DFT-r2SCAN run on CrCo3Tl2Se4 (No. 115) finished: net magnetic moment = 0.8 μB per atom
PBE0@PBE run on Mo4SSe7 (No. 8), at 4 GPa finished: calculated band gap = 1.6 eV
PET-OMat-S (machine-learned potential) run on Sr2PbMoO6 (No. 225) finished: volume = 16 Å³ per atom
DFT-r2SCAN run on PbSi3CGe3 (No. 160), at 3 GPa finished: density of states within about 0.2 eV of the Fermi level = 0.126 states/eV per atom
DFT-PBEsol run on PdNi6Al (No. 123) finished: lattice constant a = 3.561 Å, lattice constant c = 7.069 Å, density = 8.993 g/cm³, mean distance to the nearest neighbour = 2.486 Å, shortest distance from Pd to its first shell of neighbours = 2.518 Å, longest distance from Pd to its first shell of neighbours = 2.543 Å
DFT (LDA) run on IrCo5 (No. 38), at 6 GPa finished: net magnetic moment = 1.3 μB per atom
PET-OMat-S (machine-learned potential) run on HfTaTe4, 2D sheet, under an in-plane biaxial strain of +2% finished: energy relative to the unstrained cell = 6.987 meV/atom, mean in-plane stress, positive in tension = 1.266 N/m
PBE+U run on SrMnSiO4 (P212121) finished: volume = 14 Å³ per atom
HSE06+D3(BJ) run on CdZnO2 (No. 26), P1 atomic arrangement with 67% mixed pairs (remark: doubtful: it includes the strain energy of another functional's geometry) finished: energy relative to the Cm order with 58% unlike pairs = -18.42 meV/atom
DFT-PBEsol run on NbCrC (P3m1) (remark: doubtful: it includes the strain energy of another functional's geometry) finished: formation energy = -0.3 eV per atom
AM05 run on wurtzite GaP (No. 186), biaxially strained by -1% in the (0001) plane finished: hole mass (harmonic mean over directions) = 0.249 m_e [observed: unstrained GaP (F-43m): hole mass = 0.5 m_e (298 K)]
MACE-MPA-0 (machine-learned potential) run on HfTaC2 (Cm), -3% biaxial strain in the (001) plane, other dimensions held finished: energy relative to the unstrained cell = 58.36 meV/atom, mean in-plane stress, positive in tension = -28.33 GPa